1. Y8Sn3Te4S (space group R-3m): r2SCAN+rVV10 field gradient Vzz (Sn) 0.88 ×10²¹ V/m², field gradient's asymmetry (Sn) 0.66, field gradient Vzz (S) 1.04 ×10²¹ V/m², field gradient's asymmetry (S) 0.00, quadrupole coupling size (S) 1.75 MHz, highest NQR line (S) 0.874 MHz
2. cubic Sr6PbO8 (space group Fm-3m): HSE06 calculated band gap 2.95 eV
3. monoclinic Cs3La2YSe6 (space group C2/m): r2SCAN+rVV10 electron mass (along b) 0.52 m_e, electron mass (at 6° from a) 0.53 m_e, electron mass (at 6° from the normal to the ab plane) 0.61 m_e
4. LaSiAs3 (space group Pbca): r2SCAN field gradient Vzz (La) 4.85 ×10²¹ V/m², field gradient's asymmetry (La) 0.40, quadrupole coupling size (La) 24.2 MHz, highest NQR line (La) 5.09 MHz, field gradient Vzz (Si) -2.15 ×10²¹ V/m², field gradient's asymmetry (Si) 0.62